DFT results

Al4Pt2TaTi (space group Pmm2), neutral vacant Pt site (next to 6 Al, 2 Pt, 2 Ta and 2 Ti), 32-atom cell, μi = μi(pure element) / HSE06 (remark: doubtful: it includes the strain energy of another functional's geometry) / formation enthalpy: 3.13 eV
Au4HfSc(110) surface (space group P4/mmm), film thickness 7.5 Å / PBEsol / surface energy σ: 1.38 J m⁻²
Rh3Cu3S8 (space group R-3m) / PBEsol / C33: 142.8 GPa / C44: 25.82 GPa / Voigt-Reuss-Hill Poisson ratio ν_VRH: 0.390
Ga5AlP6 (space group Pmm2), Se substituting for P (site 1 of 4), 1 in 12 / HSE06 / substitution energy: 0.98 eV
Zn7S5Te2 (space group Cm), neutral Zn vacancy (site 3 of 7), 28-atom cell / optB88-vdW (remark: doubtful: the moment doesn't fit the electron count, so bands are partly filled on this k-mesh) / net spin magnetization integrated over the cell: 0.837 μ_B / max. atomic spin moment ms: 0.287 μ_B
Nb8W2Mo (space group C2/m), (001) surface, 12.2 Å film / MACE-MPA-0 (machine-learned potential) / surface energy σ: 2.77 J m⁻²
CaHfN2 (space group R-3m), P substituting for N, 1 in 14 / PBEsol / calculated maximum gap around the Fermi energy: 0.229 eV / calculated E_gap (HOMO-LUMO): 0.229 eV
ZnCdSSe (space group P3m1), substitutional Cl impurity at the S site (next to 4 Cd), with 25% chlorine / r²SCAN (remark: doubtful) / net spin magnetization integrated over the cell: 0.156 μ_B / max. atomic spin moment ms: 0.044 μ_B
ThOI2 (space group R3m) / MACE-MPA-0+D3(BJ) (machine-learned potential) / cell volume per atom: 28.4 Å^3/atom
Y3NiIn3Sn2 (space group P-62m), (10-10) surface, 6.5 Å film / r²SCAN / surface energy σ: 0.84 J m⁻²
chalcopyrite GaCuSe2 (space group I-42d), substitutional Hf impurity at the Ga site, with 12.5% hafnium / r²SCAN / a-axis length: 5.618 Å / c: 11.26 Å / mean distance between the dopant and its 4 nearest neighbours: 2.547 Å / change in cell volume per atom: 1.698 %
FeRuCaP2 (space group I-4m2), neutral Ru on the P site, 25-atom cell, μi = μi(pure element) / PBEsol / formation enthalpy: 3.77 eV
Cd2Ge2As3P (space group C2) / r²SCAN / E_f: -0.15 eV/atom
Nb3Se4 (space group P63/m), P substituting for Se (6-fold site), 1 in 24 / PBEsol / electronic density of states near the Fermi level (within about 0.4 eV): 0.421 states/eV per atom
InLuO3(100) surface (space group Pnma), film thickness 11.4 Å / HSE06 / E_vac − E_CBM: 3.55 eV
ordered Hf0.8Ti0.2N (space group I4/m) / r2SCAN+SOC / electronic density of states near the Fermi level (within about 0.2 eV): 0.357 states/eV per atom
Y8C3Se4O (space group R-3m), neutral Se interstitial, 32-atom cell, μi = μi(pure element) / r²SCAN / formation enthalpy: 0.18 eV
Ga4InP3As2 (space group I-4m2), substitutional O impurity at the As site, on 1 of 6 sublattice sites / PBEsol / substitution energy: -1.38 eV
SnNi2Zr2 (space group P42/mnm) / vdW-DF / calculated band gap: 0.00 eV
MoCoSi (space group F-43m), (110) surface, 9.7 Å film / LDA / total magnetic moment per atom: 0.00 Bohr magnetons per atom
RuLa(11-20) surface (space group P63/mmc), film thickness 7.3 Å / PBEsol / calculated band gap: 0.00 eV
RhCr (space group P4/mmm), substitutional Co impurity at the Rh site, on 1 of 16 sublattice sites / r²SCAN / a-axis length: 2.618 Å / c: 3.645 Å / mean distance between the dopant and its 12 nearest neighbours: 2.548 Å / change in cell volume per atom: -0.892 %
Mn3As (space group P21/m), Pb substituting for As, 1 in 8 / r²SCAN / a-axis length: 3.911 Å / unit cell dimension b: 3.912 Å / c: 8.537 Å / mean distance between the dopant and its 9 nearest neighbours: 2.824 Å / change in cell volume per atom: 7.519 %
PbBaF6(11-20) surface (space group R-3), film thickness 3.7 Å / PBEsol+D3(BJ) / IP: 8.84 eV
A15 Cr3Si, substitutional Ir impurity at the Cr site, on 1 of 24 sublattice sites / r²SCAN / substitution energy: 0.31 eV
InCuS2(11-20) surface (space group R3m), film thickness 5.8 Å / r²SCAN / surface energy σ: 0.45 J m⁻²
Pt2LaMgCa (space group F222) / SCAN+rVV10 / electronic density of states near the Fermi level (within about 0.4 eV): 0.505 states/eV per atom / formation energy referenced to the I4/mmm phases of Mg2LaPt2 and Ca2LaPt2: 20.05 meV atom⁻¹
Ti3AuAl2 (space group Cmmm), (010) surface, 17.6 Å film / PBEsol / work function: 4.19 eV
ZrYHCl(11-20) surface (space group R3m), film thickness 3.5 Å / PET-MAD-S 1.6 (machine-learned potential) / surface energy σ: 1.07 J m⁻²
In2Sb4O8BrCl (space group I4/mmm) / HSE06 / calculated band gap: 1.77 eV
RbCsTeF6 (space group P3), neutral vacant F site (4-fold site), 27-atom simulation cell / r2SCAN+D3(BJ)-ATM / net spin magnetization integrated over the cell: 1 μ_B / max. atomic spin moment ms: 0.233 μ_B
Ca2SCl2 (space group R-3m) / PBEsol+D3(BJ) (remark: doubtful: it includes the strain energy of another functional's geometry) / E_f: -2.47 eV/atom